DFT results

| Crystal | Functional | Remark | Activation barrier from the adsorbed reactant [eV] |
|---|---|---|---|
| loss of one H atom from adsorbed CH3CH2CH2CH2 to the Ru(10-11) surface, leaving CH3CH2CHCH2* and H* | optB88-vdW//rev-vdW-DF2 | the same calculation in rev-vdW-DF2 missed its lab check | 0.22 |
| SiH_ads → H_ads + Si_ads on the (111) surface of molybdenum | RPBE//rev-vdW-DF2 | - | 0.16 |